Simulation summary

Calculations on Ti3Rh2NiGaAl2 (Amm2, no. 38) with PBEsol yield a volume of 14.3 Å³ per atom. Calculations on TiZrTaSe6 (P3m1) with r2SCAN+rVV10 yield a computed band gap of 0.00 eV.